Calculated properties

cubic BN (F-43m) with Si on 3.12% of the N sites (2.7×10²¹ cm⁻³), periodic array of neutral dopants, at the undoped r2SCAN lattice, site symmetry 3m, no spin-orbit coupling / r2SCAN (remark: not checked against measurements; another form is close in energy, and other methods may prefer it) / calculated mean energy of the lowest minority-spin Si p level in the gap (above the valence band edge) 1.88 eV / calculated bottom of the lowest minority-spin Si p level in the gap (above the valence band edge) 1.65 eV / calculated top of the lowest minority-spin Si p level in the gap (above the valence band edge) 2.13 eV / filling of the lowest minority-spin Si p level in the gap 100 % / share on Si of the lowest minority-spin Si p level in the gap 27 %
Hf₀.₅Zr₀.₅O₂ in the tetragonal P42/nmc structure with Ba replacing 3.12% of the cations, charge-balanced by vacancies on 1.56% of the O sites, in-plane lattice fixed to the polar phase's (001) plane at 0% biaxial strain, most stable orientation of this phase, one Zr₁₆Hf₁₅BaO₆₃ special quasirandom structure / r2SCAN+rVV10 (remark: the tetragonal cell is distorted, and is tetragonal only on average) / mean Bader charge of Hf 2.73 e
polar Pca21 HfO₂ containing 12.5 La atoms per 100 cation sites and 3.12 compensating vacancies per 100 O sites (dopants successively filling adjacent cation sheets normal to [001]), zero stress, Hf₂₈La₄O₆₂ supercell, single domain, axis 1 ∥ long axis, axis 3 ∥ P (fluorite reference) / r2SCAN+rVV10 (remark: the polar phase is strongly distorted) / clamped-ion piezoelectric constant e33 0.52 C/m² / internal-strain part of the piezoelectric constant e33 -1.50 C/m² / clamped-ion elastic constant C33 433 GPa
intermediate no. 3 in the aqueous HF reaction that cleaves the Si-N bond of Si(NH₂)₂(OH)-NHSiH₃, a silicon-nitride cluster model, 2 further explicit waters, etchant at 1 mol/L, associative path; at this point: adduct / ωB97M-V/SMD//B3LYP-D4 / Si-N Wiberg bond order (bond to the leaving group) 0.79 / intrinsic atomic orbital charge on the central Si 1.80 e / intrinsic atomic orbital charge on the leaving N -1.18 e
gas-phase protolysis Si(CH3)3(N(CH3)2) + CH3C(O)OH → Si(CH3)3(OC(CH3)(O)) + HN(CH3)2 / transition-state theory with Eckart tunneling on PBE0-D3(BJ)//ωB97X-D3(BJ) (remark: the same calculation in ωB97M-V missed its lab check on rates; overstated, as the saddle lies below the reactants) / log10 of the rate constant in cm³ molecule⁻¹ s⁻¹ (100 °C, high-pressure limit) -18.5 / log10 of the rate constant in cm³ molecule⁻¹ s⁻¹ (200 °C, high-pressure limit) -18.0 / log10 of the rate constant in cm³ molecule⁻¹ s⁻¹ (300 °C, high-pressure limit) -17.7 / log10 of the rate constant in cm³ molecule⁻¹ s⁻¹ (400 °C, high-pressure limit) -17.5
4H-SiC, complex formed by a F interstitial defect and a Mg-on-Si substitution, at the h site of Si, total magnetic moment 0 μ_B for q = -1 and 1 μ_B for q = -2, metastable configuration for q = -1 / DD-r2SCAN (remark: a lower electronic state was found; one charge is never the lowest (negative U); one vibration describes it poorly; such values missed their lab check) / Huang Rhys factor (charge -1, from the geometry of charge -2) 37 / effective phonon energy (charge -1, along the -1/-2 configuration coordinate) 41 meV / effective phonon energy (charge -2, along the -1/-2 configuration coordinate) 48 meV
gaseous XeF3, name: xenon trifluoride / G0W0@ωB97X-D3(BJ)//ωB97X-D3(BJ) (remark: not checked against measurements) / binding energy of occupied level 13 (counted from the highest, with levels of like energy grouped) 34.6 eV / binding energy of occupied level 14 (counted from the highest, with levels of like energy grouped) 36.5 eV
gas-phase dissociative ionization e⁻ + Te(NEtMe)2 → Te(NEtMe)⁺ + NEtMe + 2 e⁻ / CCSD(T)//ωB97X-D3(BJ) (remark: not checked against measurements; a ground state's spin is unsure) / thermochemical threshold energy at 0 K 9.09 eV
reaction of the F⁻ anion with GeH₂(SiH₃)–SiH₃ (model compound for SiGe) that cleaves the Ge–Si linkage in water, 2 additional explicit water molecules, 1 M etchant, direct pathway without adduct formation / B3LYP-D4/C-PCM (remark: this method missed its lab check; ωB97M-V's barriers for Ge and SiGe are far above those from measured etch rates) / Gibbs energy rise at 25 °C (between the two points that set ωB97M-V's barrier) 170.9 kJ/mol
loss of one H atom from adsorbed BH₃ to the Mo(321) surface, leaving BH₂* and H*, at a fluorine precoverage of 10.8 atoms per nm², surface cell area 1.11 nm² / harmonic transition-state theory on rev-vdW-DF2 (remark: this method missed its lab check on clean surfaces' barriers; the layer rearranges into a higher form than its reference, and a lower one may exist) / log10 of the forward rate constant in s⁻¹ (200 °C) 11.0 / log10 of the forward rate constant in s⁻¹ (300 °C) 11.4 / log10 of the forward rate constant in s⁻¹ (400 °C) 11.7
reconstructed F-terminated a-SiO₂ surface, one impact of a neutral 35 eV Ar atom, incident along the normal, aimed at a point 0.1 Å from the highest atom, which is F, on a line that passes 0.10 Å from F 0.8 Å above the top and 1.02 Å from Si 0.4 Å below the top, slab at 0 K, at the moment of the greatest force on the projectile / r2SCAN molecular dynamics (remark: one trajectory, not a mean; a learned potential made the glass) / force on the projectile 41.9 eV/Å / distance from the projectile to the nearest F atom 1.44 Å
amorphous In-Ga-O with In:Ga = 1:1, O atom (bonded to 1 In and 2 Ga; 2.62 Å from the defect) at interstitial H (charge +1; as a hydroxyl; nearest metals Ga at 2.4 Å, Ga at 2.5 Å, Ga at 2.5 Å, Ga at 2.6 Å and In at 3.2 Å) / r2SCAN (remark: such values missed their lab check; a learned potential made the glass) / quadrupole coupling C_Q of ¹⁷O 4.79 MHz / field-gradient asymmetry η 0.27
alpha-quartz GeO₂ [P3₁21], Ce-on-Ge substitution, using elemental reference phases for the atomic chemical potentials / r2SCAN with HSE06 band edges (remark: not converged with the cell's size; not checked against measurements) / formation energy with Fermi level in mid gap -3.83 eV / most stable charge with Fermi level in mid gap 0.00 e
HNMe2 adsorbed on bare anatase TiO2(001), undissociated, 0.78 molecules/nm² / HSE06-D3//r2SCAN+rVV10 (remark: the real surface's reconstruction is left out; the surface is metastable, as it has a lower form; a bond of the surface opens) / adsorption energy (negative if bound) -2.23 eV
amorphous phase of InGaZnO₄ (270 K/ps quench), O atom (neighbours Ga at 1.87 Å (which has 4 O), In at 2.15 Å (4 O), In at 2.21 Å (6 O), In at 2.54 Å (6 O); 3.45 Å from the defect) at an O vacancy holding one H (charge 0; as H on metal; the missing O was bonded to 1 In, 1 Ga and 2 Zn; nearest metals Ga at 1.8 Å, Zn at 1.9 Å, Zn at 2.2 Å, In at 2.4 Å and Zn at 3.4 Å) / r2SCAN (remark: not checked against measurements; a learned potential made the glass; it may ionize in a larger cell; this form is never the stable one in HSE06) / isotropic ¹⁷O hyperfine coupling -63.4 MHz / principal ¹⁷O hyperfine value (smallest in size) -55.3 MHz / principal ¹⁷O hyperfine value (middle in size) -55.6 MHz / principal ¹⁷O hyperfine value (largest in size) -79.5 MHz
InAs [F-43m], under a constant hydrostatic pressure of 8 GPa, in tension along [100], other stresses relaxed, stress and strain counted from the hydrostatic state / r2SCAN (remark: past the first instability in r2SCAN) / true tensile stress (at 32.5% tensile strain) 17.1 GPa